CH₂CCH* fragmentation step giving CH₂C* + CH* on an Cu(111) slab
functional: harmonic transition-state theory on RPBE//rev-vdW-DF2
log10 of the forward rate constant in s⁻¹ (200 °C): -5.0
log10 of the forward rate constant in s⁻¹ (300 °C): -2.0
log10 of the forward rate constant in s⁻¹ (400 °C): 0.1
log10 of the backward rate constant in s⁻¹ (300 °C, per site at unit coverages): 8.7

monoclinic hafnium(IV) oxide (space group P2₁/c), interstitial tantalum diffusion, path: the lowest for long-range travel along one line, charge +2
functional: hybrid DFT (HSE06)
remark: a rival form or path lies close; the supercell may bias an open shell's anisotropy; not checked against measurements
lowest principal value of the saddle's elastic dipole less the ground state's orientation average (positive if it expands the crystal): -10.3 eV
middle principal value of the saddle's elastic dipole less the ground state's orientation average (positive if it expands the crystal): 5.6 eV
highest principal value of the saddle's elastic dipole less the ground state's orientation average (positive if it expands the crystal): 19.2 eV

polar orthorhombic (Pca21) HfO₂ with Lu on 12.5% of the cation sites and Ta on 12.5% of the cation sites, fully relaxed (zero stress), one Hf₂₄Lu₄Ta₄O₆₄ SQS realization, single ferroelectric domain, Voigt axes 1 ∥ long lattice vector and 3 ∥ P counted from fluorite
functional: hybrid DFT (HSE06)
remark: not checked against measurements
elastic constant C44: 95 GPa
elastic constant C55: 84 GPa
elastic constant C66: 128 GPa

gas-phase ligand exchange SiH2Cl2 + Al(N(CH3)2)3 → SiHCl2N(CH3)2 + AlH(N(CH3)2)2
functional: transition-state theory with Eckart tunneling on r2SCAN-D4//ωB97X-D3(BJ)
remark: not checked against measurements; a lower saddle may exist; overstated, as the saddle lies below the reactants
log10 of the rate constant in cm³ molecule⁻¹ s⁻¹ (100 °C, high-pressure limit): -15.2
log10 of the rate constant in cm³ molecule⁻¹ s⁻¹ (200 °C, high-pressure limit): -15.4
log10 of the rate constant in cm³ molecule⁻¹ s⁻¹ (300 °C, high-pressure limit): -15.5
log10 of the rate constant in cm³ molecule⁻¹ s⁻¹ (400 °C, high-pressure limit): -15.5

K adatom on freestanding h-BN (monolayer) with a four-atom pore, made by removing one N and its three neighbours, with each of the 6 rim atoms capped by a single H
functional: rev-vdW-DF2 on r2SCAN+rVV10 geometries
remark: the same calculation in r2SCAN+rVV10 missed its lab check
binding energy (at its deepest site, against the free atom, positive if bound): 0.29 eV
energy relative to the free atom (at the transition state for passing through): 1.32 eV
energy relative to an adatom on the pristine sheet (at its deepest site): -0.07 eV
energy relative to an adatom on the pristine sheet (at the transition state for passing through): 1.53 eV

oxygen-vacancy–chlorine complex near the interface of an amorphous Al₂O₃ film on amorphous InGaZnO₄, a-InGaZnO₄ side of interface 2, d = 0.7 Å
functional: DFT (r2SCAN)
remark: one site in one model; not checked against measurements
binding energy (positive if bound) relative to a free Cl atom (charge +1 before and after): 5.07 eV

B2 IrGa, r2SCAN lattice parameters and atomic positions
functional: r2SCAN with spin–orbit coupling
mean Fermi velocity: 8.56 ×10⁵ m/s

ordered In₀.₇₅Al₀.₂₅As (space group P4̄3m), chromium in an interstitial position, ordered alloy
functional: r2SCAN+rVV10
remark: a lower state may be missing
unpaired electrons (charge +2): 4
unpaired electrons (charge +1): 5
local moment on the Cr atom (charge +2, in its PAW sphere): 3.32 μB
local moment on the Cr atom (charge +1, in its PAW sphere): 3.63 μB

Ti(N(CH₃)₂)(NH)* + H* → Ti(NH)* + HN(CH₃)₂* on the N/Ti-terminated TiN(100) surface
functional: RPBE//rev-vdW-DF2
remark: this method puts whole depositions too far uphill
reaction energy (each species adsorbed separately): 0.85 eV

pristine W(110), HfCl4 adsorbed, slab cell with a surface area of 1.13 nm²
functional: r2SCAN+rVV10
molecular adsorption energy (negative if bound): -3.09 eV

gas-phase ion-pair formation e⁻ + InMe(vinyl) → InMe⁺ + C2H3⁻ + e⁻
functional: r2SCAN-D4//ωB97X-D3(BJ)
remark: not checked against measurements
thermochemical threshold energy at 0 K: 8.20 eV

Si dangling bond (backed by two Si and one O) with added F near the interface of HfO2/SiO2 on Si(001) (model 2), 0.6 Å deep in Si, interface 4, bottom Si(001)/SiO₂ interface
functional: HISS
remark: one site in one model; the site was built around H, so may be tight; a lower structure may be missing; not checked against measurements
passivation reaction energy (negative if exothermic) exchanging atoms with F2 molecules (Fermi level at mid-gap of Si): -5.66 eV
passivation reaction energy (negative if exothermic) from HF, releasing 1/2 H2 (Fermi level at mid-gap of Si): -2.62 eV

MoSi2-type Ti₂Pd, r2SCAN lattice parameters and atomic positions
functional: LAK + Boltzmann transport with a constant mean free path
remark: not checked against measurements
transverse orbital magnetoresistance Δρ/ρ (averaged over three axes, with field times mean free path at 100 T nm): 0.52 %
transverse orbital magnetoresistance Δρ/ρ (averaged over three axes, with field times mean free path at 1000 T nm): 19 %
longitudinal orbital magnetoresistance Δρ/ρ (averaged over three axes, with field times mean free path at 100 T nm): 0.29 %
longitudinal orbital magnetoresistance Δρ/ρ (averaged over three axes, with field times mean free path at 1000 T nm): 9.9 %

gas-phase reaction CdEt2 → CdHEt + C2H4
functional: transition-state theory on ωB97M(2)//PBE0-D3(BJ)
remark: not checked against measurements
log10 of the high-pressure rate constant in s⁻¹ (200 °C): -10.8
log10 of the high-pressure rate constant in s⁻¹ (300 °C): -6.6
log10 of the high-pressure rate constant in s⁻¹ (400 °C): -3.6

gas-phase dissociative ionization e⁻ + Al(iBu) → Al⁺ + iBu + 2 e⁻
functional: PBE0-D3(BJ)//ωB97X-D3(BJ)
remark: not checked against measurements
thermochemical threshold energy at 0 K: 8.78 eV

elemental tantalum (Ta) (space group Im3̄m), compression ∥ [100], all other σij = 0
functional: DFT (r2SCAN)
distance between the Ta-Ta neighbours that the load stretches most (at 0% compressive strain): 3.303 Å
distance between the Ta-Ta neighbours that the load stretches most (at 0.8% compressive strain): 3.313 Å
distance between the Ta-Ta neighbours that the load stretches most (at 2% compressive strain): 3.329 Å
distance between the Ta-Ta neighbours that the load stretches most (at 4% compressive strain): 3.357 Å
distance between the Ta-Ta neighbours that the load stretches most (at 5% compressive strain): 3.372 Å
distance between the Ta-Ta neighbours that the load stretches most (at 5.5% compressive strain): 3.382 Å

gas-phase CrO₂(OH)₂ fragmentation yielding CrO₂(OH) and OH
functional: B2GP-PLYP-D3(BJ)//ωB97X-D3(BJ)
remark: not checked against measurements; the double hybrid and the other functionals disagree; spin-contaminated
bond dissociation energy at 0 K: 6.22 eV

the gas-phase dissociative electron attachment e⁻ + BF3(NH3) → BF2(NH3)⁻ (as loosely held pieces) + F
functional: ωB97M-V//ωB97X-D3(BJ)
remark: not checked against measurements
thermochemical threshold energy at 0 K: 6.63 eV

MFM capacitor at 0 V (ferroelectric: Pca21 Hf₀.₅Zr₀.₅O₂ (001), both electrodes: Si-terminated CoSi₂ (001)), 8 cation planes thick, ordered alloy, fluorite-type CoSi2 strained to fit the film, abrupt single-domain model, polarization counted from cubic fluorite, with 1 O removed for each outermost cation at its top interface, polarized toward the top interface
functional: PBEsol on r2SCAN+rVV10 geometries
remark: not checked against measurements; the electrode is strained by up to 5.1%
shift of the top interface's electron barrier from the stoichiometric interface's: -0.86 eV

bimolecular gas-phase exchange Zn(C₂H₅)₂ + BH₃ → ZnH(C₂H₅) + BH₂CH₂CH₃
functional: collision theory for hard spheres 5 Å across
remark: not checked against measurements; no saddle was found, and the real rate may be far lower
log10 of an upper bound on the rate constant in cm³ molecule⁻¹ s⁻¹ (100 °C, high-pressure limit): -9.2
log10 of an upper bound on the rate constant in cm³ molecule⁻¹ s⁻¹ (200 °C, high-pressure limit): -9.2
log10 of an upper bound on the rate constant in cm³ molecule⁻¹ s⁻¹ (300 °C, high-pressure limit): -9.1
log10 of an upper bound on the rate constant in cm³ molecule⁻¹ s⁻¹ (400 °C, high-pressure limit): -9.1

the gas-phase dissociative ionization e⁻ + thiophene → C4H3S⁺ (SMILES [c]1ccsc1) + H + 2 e⁻
functional: CCSD(T)//ωB97X-D3(BJ)
remark: not checked against measurements; a ground state's spin is unsure
thermochemical threshold energy at 0 K: 13.64 eV

gas-phase protolysis Mo(CH2CHCH2)Cp(CO)2 + HCOOH → Mo(HCOO)Cp(CO)2 + CH3CHCH2
functional: PBE0-D3(BJ)//ωB97X-D3(BJ)
remark: the same calculation in ωB97M-V missed its lab check on transition metals' reaction enthalpies
reaction enthalpy at 298 K: 7.3 kJ/mol

amorphous Si₃N₄ surface with 4.3 NH₂ nm⁻² and 4.3 NH nm⁻², tetrakis(dimethylamido)titanium adsorbed on a full inhibitor layer of acetylacetone (enol) (bound by Hacac + NH2* → C5H7O2* + NH3; 3.4 per nm²), less one molecule per cell,, slab cell with a surface area of 1.16 nm²
functional: transition-state theory on optB88-vdW//r2SCAN+rVV10
remark: not checked against measurements; one patch of a glass that a learned potential made; the slab has a lower form; with estimated vibrations
log10 of the rate constant of molecular desorption in s⁻¹ (150 °C): 11.9

SiC (space group P63mc), recoiling C atom, 4H polytype, on one of the polytype's inequivalent sites, bonded to 4 Si, 192-atom cell at 0 K, kicked along [-0.03 -0.97 1 0.8], 57° from pointing at a bonded neighbour, on a line that passes 1.6 Å from the Si atom 4.1 Å ahead, one trajectory after a recoil of 22.6 eV
functional: r2SCAN molecular dynamics
number of vacant C sites left: 1
number of vacant Si sites left: 0.00
number of atoms left out of place (interstitial, shifted or on another element's site): 2
number of atoms that took a like atom's site: 0.00
final distance of the struck atom from its site: 3.7 Å

electron-impact cracking of XeF₄ gas to XeF₃⁺ + F + 2e⁻
functional: r2SCAN-D4//ωB97X-D3(BJ)
remark: not checked against measurements
thermochemical threshold energy at 0 K: 13.27 eV

amorphous 2:1:2 indium-gallium-zinc oxide, In atom (neighbours O at 2.05, 2.07, 2.11 and 2.12 Å; nearest metal Zn at 2.95 Å; 2.16 Å from the defect) at an O vacancy (charge +1; the missing O was bonded to 3 In; nearest metals In at 2.1 Å, In at 2.2 Å, In at 2.6 Å, In at 3.3 Å and Zn at 3.5 Å)
functional: LAK on r2SCAN geometries
remark: not checked against measurements; a learned potential made the glass; the isotropic part lacks core polarization; this form is never the stable one in HSE06
isotropic ¹¹⁵In hyperfine coupling: 351 MHz
principal ¹¹⁵In hyperfine value (smallest in size): 333 MHz
principal ¹¹⁵In hyperfine value (middle in size): 335 MHz
principal ¹¹⁵In hyperfine value (largest in size): 385 MHz

BN (space group F-43m), Be on B's site, charge -1, no free-carrier scattering, 1e20 defects/cm³
functional: PBEsol (partly with r2SCAN force constants) + T-matrix and Boltzmann transport
remark: the same calculation in r2SCAN missed its lab check on dopants that give free carriers; the defect's scattering is probably a little low
reduction of the lattice thermal conductivity at 300 K: 14 %
added thermal resistivity at 300 K: 0.19 m K/kW

two-atom system of uncharged Cl and Pt in free space, lowest state found, E(AB) − E(A) − E(B)
functional: scalar-relativistic PBE0
remark: not checked against measurements; lacks spin-orbit coupling, which matters here
interaction energy (1.6 Å apart): 3.832 eV
interaction energy (1.8 Å apart): -1.433 eV
interaction energy (2 Å apart): -3.104 eV

polar orthorhombic (Pca21) ZrO2 with Al on 6.25% of the cation sites, Y on 6.25% of the cation sites and compensating vacancies on 3.12% of the O sites, stress-free, one quasi-random Zr28Al2Y2O62 cell, single domain, axis 1 the long one and 3 along the polarization as counted from fluorite
functional: DFT (LDA)
remark: not checked against measurements; a more distorted form of the stress-free polar phase is lower
elastic constant C11: 326 GPa
elastic constant C22: 369 GPa
elastic constant C33: 340 GPa
elastic constant C23: 128 GPa
elastic constant C13: 116 GPa
elastic constant C12: 148 GPa

cleavage of the PbF–O bond in gas-phase PbOF
functional: CCSD(T)//ωB97X-D3(BJ)
remark: not checked against measurements
bond dissociation energy at 0 K: 2.67 eV

sulfur at the coincidence-lattice interface of rhodium (111) with the nitrogen-terminated (111) face of TiN, interfacial solute density of one atom per 1.00 nm², 16:13 surface cells in coincidence at 13.9°, TiN side strained by -0.4% and -0.4%
functional: DFT (r2SCAN)
remark: this method missed its lab check; an idealized interface, with no sites tried inside the TiN; the host has moments that may be an artifact
Rice-Wang change in the work of separation per solute atom (negative if embrittling) (solute on the Rh fracture surface): -2.23 eV
change in the work of separation per area (solute on the Rh fracture surface): -0.36 J/m²

Si(100)(2×1)-H, one H atop each dimer atom, etch step (*Ge)(*Si)(*SiH)SiH + F2(g) → (*Si)(*SiH)SiHF + *GeF (F2 breaking the Si-Ge back bond; Ge in place of one of the site's Si neighbours), A = 1.18 nm² per surface cell
functional: r2SCAN+rVV10
length of the new Si-F bond in the product: 1.60 Å
length of the new Ge-F bond in the product: 1.80 Å